Computed values

| compound | space group | method | remark | net magnetic moment [μB/atom] |
|---|---|---|---|---|
| GdYH2O2 | P4/nmm | DFT-r2SCAN | - | 0.0 |
| Sc6RuN4 | I4/mmm | DFT-r2SCAN | - | 0.0 |
| murdochite-type MnNi$_6$O$_8$ | Fm-3m, No. 225 | r²SCAN+U+rVV10 | the magnetic order is undecided | 0.2 |
| aluminium oxyfluoride | Cmcm, No. 63 | DFT-r2SCAN | - | 0.0 |
| MgSi2B2 | P-3m1 | r²SCAN+rVV10 | - | 0.0 |
| Tl2SrSb4Si4O20 | Pc | r²SCAN+rVV10 | - | 0.0 |
| Ir$_2$CoSe$_4$ | Fd-3m, No. 227 | DFT-r2SCAN | - | 0.0 |
| InBa$_2$KTe$_3$ | R3m, No. 160 | r²SCAN+rVV10 | - | 0.0 |
| ordered Hg$_{0.75}$Cd$_{0.25}$O | I-42m, No. 121 | DFT-r2SCAN | - | 0.0 |
| La2W3O12 | C2/c | DFT-HSE06 | - | 0.0 |
| Be$_3$SiAs$_2$Te$_2$ | P-4m2, No. 115 | DFT-r2SCAN | - | 0.0 |
| Zr$_2$YKTe$_6$ | P-31m, No. 162 | DFT-r2SCAN | - | 0.0 |
| Sr4Bi3PaO12 | P-1 | DFT-r2SCAN | - | 0.0 |
| Al$_3$NiTa$_2$ | R-3m, No. 166 | DFT-r2SCAN | - | 0.0 |
| K3Tc4O12 | P4/mmm | r²SCAN+rVV10 | - | 0.0 |
| MoO$_2$H | Pmn2$_1$, No. 31 | r²SCAN+U | - | 0.0 |